crystal; space group; system; method; remark; isotropic hf interaction constant a of ⁶⁹Ga [MHz]; anisotropic part (A∥ − a_iso)/2 of the ⁶⁹Ga hyperfine interaction [MHz]
β-gallium oxide; No. 12; substitutional fluorine impurity at the oxygen site complexed with a substitutional lithium impurity at the gallium site (F_O–Li_Ga), charge +2, spin 3/2, on the Ga site with 4 O at a mean 1.84 Å and the O site with 4 Ga at a mean 2.01 Å, about Cs symmetry, nucleus: Ga with 6 O at 1.93 to 2.06 Å, 2.02 Å from the atom with the most spin, mean of 2 alike; PBEsol on HSE06 geometries; "the ground state is unsure; the isotropic part lacks core polarization"; -24.3; -0.23
α-Al2O3; R-3c; Cl on O's site next to Ga on Al's site, charge 0, spin 1/2, about C1 symmetry, nucleus: Ga with 3 O at 1.90 to 2.03 Å and 1 Cl at 2.43 Å, part of the defect and with the most spin; r²SCAN on HSE06 geometries; "this charge is never the stable one; the isotropic part lacks core polarization; in a test radical the isotropic part was over 25% off the all-electron value"; 8671; 6.39
wurtzite GaN; P63mc; interstitial Rh, charge +2, spin 1/2, about Cs symmetry, nucleus: Ga with 4 N at 1.93 to 2.01 Å, 4.14 Å from the atom with the most spin, mean of 2 alike; HSE06 hybrid DFT; the isotropic part lacks core polarization; 29.3; 1.80
cubic gallium arsenide; -; substitutional boron impurity at the gallium site complexed with the hydrogen interstitial (B_Ga–H_i), charge 0, spin 1/2, about C3v symmetry, nucleus: Ga with 4 As at 2.45 Å, 6.59 Å from the atom with the most spin, mean of 3 alike; DD-PBE0 on HSE06 geometries; the isotropic part lacks core polarization; 27.2; 1.21
diamond cubic silicon; -; gallium on a lattice site complexed with the chromium interstitial (Ga_Si–Cr_i), charge 0, spin 5/2, about C3v symmetry, nucleus: Ga with 4 Si at 2.33 to 2.47 Å and 1 Cr at 2.51 Å, part of the defect, 2.51 Å from the atom with the most spin; r²SCAN on HSE06 geometries; "the isotropic part lacks core polarization; in a test radical the isotropic part was over 25% off the all-electron value"; -15.7; -1.92
zincblende gallium phosphide; -; substitutional nitrogen impurity at the phosphorus site complexed with a substitutional sulfur impurity at the phosphorus site (N_P–S_P), charge 0, spin 1/2, about Cs symmetry, nucleus: Ga with 3 P at 2.34 to 2.35 Å and 1 S at 2.40 Å, 4.31 Å from the atom with the most spin; DD-PBE0 on HSE06 geometries; "this charge is never the stable one; the isotropic part lacks core polarization"; 199; 7.32
InGaZnO4; P2/m; W on In's site, Ga and Zn ordered in rows, charge +2, spin 1/2, on the In site with 6 O at a mean 2.19 Å, about Ci symmetry, nucleus: Ga with 5 O at 1.86 to 2.11 Å, 3.64 Å from the atom with the most spin, mean of 2 alike; HSE06 hybrid DFT; "sensitive to the k-mesh; the isotropic part lacks core polarization"; 28.7; 1.43
HfZrO4; Pc; Ga on Hf's site next to interstitial H, polar orthorhombic phase, Hf and Zr in alternate (001) planes, charge -1, spin 1/2, about C1 symmetry, nucleus: Ga with 3 O at 1.87 to 1.99 Å and 1 H at 1.90 Å, part of the defect and with the most spin; DD-PBE0 on HSE06 geometries; "this charge is never the stable one; the isotropic part lacks core polarization"; 4652; 76.5